DFT results

a 4-atom Nb cluster on Al(111), lowest heaped or upright form by r²SCAN+rVV10 => d_min(Nb-Nb) in the cluster 2.26 Å, shortest distance to a surface Al atom 2.54 Å, Σm_Hirshfeld over the cluster atoms (spin only) 0.0 μ_B, adhesion energy from a single-point free-cluster reference at the supported geometry (positive if bound) 8.55 eV
a 5-atom Nb cluster on Ir(111), lowest flat-lying form by r²SCAN+rVV10 => d_min(Nb-Nb) in the cluster 2.79 Å, shortest distance to a surface Ir atom 2.46 Å, Σq_Bader over the cluster atoms 3.73 e, Σm_Hirshfeld over the cluster atoms (spin only) 3.0 μ_B, adhesion energy from a single-point free-cluster reference at the supported geometry (positive if bound) 22.42 eV